Q: What does BEEF-vdW give for V substituting for Cr in Rb2NaCrCl6 (Fm-3m) (1 in 4) (remark: doubtful: it includes the strain energy of another functional's geometry)?
A: The substitution energy E_sub is -0.33 eV.